DFT results

We ran r2SCAN meta-GGA on W2MoCrN4 in P-3m1 (-3% uniaxial strain along [0001]) (remark: doubtful) and found that its calculated band gap is 0.0 eV.
When AgTaO3 in R-3c (+3% [1-100] uniaxial strain) is calculated with HSE06@PBE, the calculated band gap is 3.7 eV.
We ran r2SCAN meta-GGA on 2H-GeC and found that its calculated band gap is 2.7 eV.
We ran HSE06 hybrid DFT on BSbO4 in I41/amd and found that its calculated band gap is 3.4 eV.
We ran DFT-LDA on InGa3Al2N6 in P-4m2 and found that its calculated band gap is 1.5 eV.
When SnZnO2 in C2/m is calculated with rev-vdW-DF2, the calculated band gap is 0.4 eV.
We ran HSE06@PBE on ordered Mg0.5Zn0.5O in P-4m2 (biaxially strained by -1.6% in the (110) plane) and found that its calculated band gap is 3.6 eV. Experimentally, Mg0.5Zn0.5O (alloy) has a band gap of 4.5 eV (film, metastable solid solution).
We ran DFT (PBEsol) on Au3In5Sn3Sb in Amm2 (biaxially strained by +1.5% in the (001) plane) and found that its calculated band gap is 0.0 eV.
When Mg2Sb in I4/mmm is calculated with vdW-DF2, the calculated band gap is 0.0 eV.
We ran HSE06 hybrid DFT on HfAsI in P3m1 (+2% biaxial strain in (0001), no Poisson relaxation) (remark: doubtful: the step to a band edge, which was taken from another method's bands, may not hold here) and found that its calculated band gap is 2.1 eV.
We ran LAK on NbSi3C2Ge2 in Cm and found that its calculated band gap is 0.0 eV.
When CaMgOS in Pm (ordered, space group Pm, 67% unlike pairs) is calculated with BLYP (remark: doubtful: the cells may differ in a second way, such as a distortion that only some of them made, so their differences needn't come from the stated change), the calculated band gap is 2.3 eV.
When Sc3Y2AlN6 in P3m1 is calculated with B3LYP, the calculated band gap is 3.0 eV.
When KNO3 phase IV in Pnma (+1% biaxial strain in the (001) plane) is calculated with DFT-LDA, the calculated band gap is 2.8 eV.
When CdGa2GeN4 in I-4 (+1.5% biaxial strain in (001), no Poisson relaxation) is calculated with HSE06@PBE, the calculated band gap is 1.9 eV.
We ran DFT-LDA on MoV3O8 in C2/m and found that its calculated band gap is 0.0 eV.
We ran WC on ZrNb2MoN4 in Cm and found that its calculated band gap is 0.0 eV.
We ran HSE06@PBE on In2GaAlO6 in Cm (biaxially strained by -3.6% in the (100) plane) and found that its calculated band gap is 3.4 eV.
We ran DFT (PBE) on HfNbSi2 in Pmmm and found that its calculated band gap is 0.0 eV.
We ran DFT (PBEsol) on Cu2NiSn in Fm-3m and found that its calculated band gap is 0.0 eV.
We ran HSE06@PBE on ZrGeO4 in P-4m2 and found that its calculated band gap is 2.7 eV.
We ran r2SCAN meta-GGA on MgHg2SeTe2 in P3m1 and found that its calculated band gap is 0.0 eV.
We ran DFT (PBE) on CoNi4Al7 in P2/m (under 4 GPa pressure) and found that its calculated band gap is 0.0 eV.
When an isolated sheet of ordered W0.5Mo0.5S2 (in the unit cell of WMoSe4) is calculated with DFT (PBE), the calculated band gap is 0.8 eV.